Q: What does DFT-LDA give for rhombohedral lithium niobium iridium boride Li3Nb2Ir3B (space group R3m) (remark: doubtful: it includes the strain energy of another functional's geometry)?
A: The formation enthalpy is -0.17 eV/atom.